crystal	space group	case	theory	remark	result
monoclinic Ca2Si2S3Te3	No. 12	on the lattice of Cd2Si2S3Te3	DFT (LDA)	doubtful	density of states within about 0.2 eV of the Fermi energy 0.291 states/eV per atom
cubic MnGa4	No. 229	+2.4% biaxial strain in the (001) plane	PET-OMat-S (machine-learned potential)	-	cell volume per atom 18.2 A^3/atom
K3Na3MnO4	P63mc	-	DFT-r2SCAN	-	maximum local spin moment 4.350 μB
orthorhombic IrGe	No. 62	-1% biaxial strain in the (001) plane	DFT-PBEsol	-	density of states within about 0.2 eV of the Fermi energy 0.558 states/eV per atom; E_strained − E_unstrained 3.127 meV/atom; mean in-plane stress (negative in compression) -2.889 GPa